Simulation summary

We ran r2SCAN on a Si dangling bond back-bonded to three C atoms near the interface of SiO$_2$ on the polar faces of 4H-SiC (model 2) (0.7 Å into the 4H-SiC from interface 1, the Si face, (0001), of 4H-SiC against SiO2, total charge 0, reaction: Si• + H2 → Si-H + H) (remark: one path at one site in one model; the end is hardly a minimum; the same calculation in HSE06 missed its lab check) and found that its energy of the final state relative to the neutral dangling bond alone and H2 in the gas is 1.05 eV.